Computed values

According to r²SCAN on r²SCAN+rVV10 geometries, a surface N atom (bonded to 3 Si; 2.9 Å below the surface's top heavy atom; one of 12 alike) of (0001) face of beta-Si₃N₄ bearing 6.0 NH₂ and 6.0 NH species per square nanometre has a Bader charge of N (ground state) of -2.32 e, a Bader charge of N (with the core hole, counting its charge) of -1.72 e and a range of the initial-state N 1s shifts over the like atoms (highest less lowest) of 0.19 eV.